| compound | system | theory | energy of substitution [eV] |
|---|---|---|---|
| TaNi2Te3 | Co replacing Ni (Co_Ni) (9-fold site) in a sheet, 1/12 substitution | GGA-PBEsol | 0.4 |